Formula; Symmetry; Theory; V/N [Å³ per atom]
AlScIrPt; F4̄3m, no. 216; r2SCAN+rVV10; 15.3
RuPtAl₂; P4/mmm, no. 123; PBEsol; 13.5
GaAlNP; P4̄m2, no. 115; PET-OMat-S (machine-learned potential); 15.5
TaMoNiAl; F4̄3m, no. 216; r2SCAN; 14.7